PBEsol on HSE06 geometries run on cubic yttrium sesquioxide, Zn at the Y position (ZnY), charge -2, spin 1/2, on the Y site with 6 O at a mean 2.28 Å, about C1 symmetry, nucleus: Y with 6 O at 2.25 to 2.36 Å, 3.15 Å from the atom with the most spin (remark: this charge is never the stable one; the isotropic part lacks core polarization) finished: isotropic part of the ⁸⁹Y hyperfine tensor = -18.9 MHz, ⁸⁹Y dipolar hyperfine coupling constant T (A∥ = A_iso + 2T) = -2.03 MHz